| compound | symmetry | system | method | remark | result |
|---|---|---|---|---|---|
| Mo(cyclo[C(CH2CH2)CHCHCHCH])(EtCp) adsorbed on Mo(110) | - | - | RPBE//rev-vdW-DF2 | the same calculation in rev-vdW-DF2 missed its lab check | formation energy referenced to solid Mo and gas-phase CH₄ and H₂ 15.65 eV |
| Si₀.₅Ge₀.₅(100)-(2×1) surface, each dimer atom capped by one H | - | etch step (*Ge)2(*SiH)GeH + HCl(g) → (*Ge)2(*SiH)GeCl + H2(g) (HCl replacing H), in-plane supercell area: 1.22 nm2 | ωB97M-V//r²SCAN+rVV10 with a CCSD(T) cluster correction | r2SCAN+rVV10 missed its lab check on barriers; one random arrangement of the alloy | intrinsic barrier from the adsorbed state 1.43 eV; saddle-point energy relative to the separated reactants 1.22 eV; reverse activation barrier relative to the adsorbed products 1.87 eV; overall barrier including desorption (largest rise from any state to a later one) 1.43 eV |
| gas-phase reaction SeMeCl → SeCl + Me | - | - | PBE0-D3(BJ) | - | Se-C bond length to the leaving ligand in the reactant 1.932 angstrom; summed Wiberg-Mayer bond order to the departing ligand 1.02; relaxed stretching force constant of the bond being broken 261 N/m; Bader charge of the leaving ligand in the reactant -0.04 e; electronic dissociation energy to unrelaxed fragments 308 kJ/mol |
| bare CoSi2(111), ending in a Si-Co-Si trilayer | - | C atom (bonded to 3 H and Al, and to Co of the surface) of intact adsorbed AlMe3, coverage 0.91 per nm² | RPBE ΔSCF on r²SCAN+rVV10 geometries | not checked against measurements; at best metastable, as a reacted form is lower | ΔBE(C 1s) vs. C bonded to 3 H and Al in AlMe3(g) (adsorbate-free surface work function added) -0.57 eV |
| gallium nitride (GaN) | - | vacancy–F complex (v_Ga–Fᵢ), defect charge -1, electron spin 1/2, point symmetry ~C1 | DFT-HSE06 | - | total fluorine spin population 0.02 electrons; total gallium spin population -0.01 electrons; total nitrogen spin population 0.99 electrons |
| monoclinic iridium(III) bromide (IrBr₃) | No. 12 | - | optB88-vdW//rev-vdW-DF2 | not checked against measurements; has imaginary modes | Gibbs energy of formation, harmonic approximation, 200 °C, Br₂ pressure 1 bar, from solid Ir -0.251 eV atom⁻¹; Gibbs energy of formation, harmonic approximation, 300 °C, Br₂ pressure 1 bar, from solid Ir -0.188 eV atom⁻¹; Gibbs energy of formation, harmonic approximation, 400 °C, Br₂ pressure 1 bar, from solid Ir -0.126 eV atom⁻¹ |
| P42/nmc tetragonal ZrO₂ containing 6.25% lutetium and 6.25% tantalum on the metal sites | - | fully relaxed, single Zr₂₈Lu₂Ta₂O₆₄ SQS | HSE06 on r²SCAN+rVV10 geometries | the same calculation in r2SCAN+rVV10 missed its lab check | energy relative to the polar orthorhombic Pca2_1 phase 27.0 meV per formula unit |
| Sr in place of Hf at the 180° domain wall on (010) in polar orthorhombic (Pca21) Hf0.5Zr0.5O2 | - | with the tetragonal pattern kept and the polar layers in register, cations ordered in planes that alternate along c, charge -2, defect at (0, 0, 0) of the non-polar parent's cell, one defect per 53 Å² of wall | r²SCAN on r²SCAN+rVV10 geometries | not checked against measurements; uncorrected for its images' field, which can attract the wall | absolute energy difference between the two domains 0.001 eV |
| gas-phase reaction Al(CH3CH(CH2)CH3)F2 → Al(CH3)F2 + CH3CHCH2 | - | - | r²SCAN+rVV10//PBE0-D3(BJ) | the same calculation in ωB97M-V missed its lab check | Δ_rH(298 K) 82.1 kJ/mol |
| substrate-free film of 10 cation layers cut parallel to (112̄0) from a wurtzite-type ZnO crystal (P63mc) | - | after adsorption of 1 NH₃ per 29 Å² on each of the two surfaces | one-shot HSE06 on r²SCAN+rVV10 orbitals and geometries | this method missed its lab check; sensitive to the arrangement of H; the k-mesh can miss a band edge | average bulk-referenced IP of the two surfaces 5.37 eV |
| amorphous Si₂N₂O slab bearing NH₂ (1.7 nm⁻²), OH (3.4 nm⁻²) and NH (3.4 nm⁻²) | - | reaction N-H* + SiMe3(NMe2) → N-SiMe3* + HNMe2 (SiMe3(NMe2) = (dimethylamino)trimethylsilane), 1.18 nm² surface unit cell, gas-phase pressure of 10 Pa | transition-state theory on r²SCAN+rVV10 | this method missed its lab check on sticking probabilities; its edge-sharing tetrahedra may be unusually reactive; one patch of a glass that a learned potential made; the slab has a lower form; with estimated vibrations | log10 of the site-normalised net rate (s⁻¹) at 150 °C, parallel reactions not considered -8.8; log10 of the site-normalised net rate (s⁻¹) at 250 °C, parallel reactions not considered -7.6; log10 of the site-normalised net rate (s⁻¹) at 350 °C, parallel reactions not considered -6.8; log10 of the site-normalised net rate (s⁻¹) at 450 °C, parallel reactions not considered -6.2 |
| amorphous InGaZnO₄ with a low mass density of 4.75 g cm⁻³ | - | O atom (bonded to 2 Ga; to 3 Ga without the defect; 3.15 Å from the defect) at an O vacancy (charge +2; the missing O was bonded to 1 Ga and 2 Zn; nearest metals Ga at 2.5 Å, Zn at 2.8 Å, Zn at 2.9 Å, In at 3.0 Å and Ga at 3.7 Å) | HSE06 on r²SCAN geometries | such values missed their lab check; a learned potential made the glass | ¹⁷O C_Q -6.93 MHz |